Computed values

Pca2_1 HfO2 (100) slab in vacuum (6 cation layers), polar c axis, coverage of 1 HF per 25 Å² on each face by PBEsol on r²SCAN+rVV10 geometries (remark: not checked against measurements; the bare film is only metastable) → adsorption energy per HF relative to the bare film (negative if favorable) -2.386 eV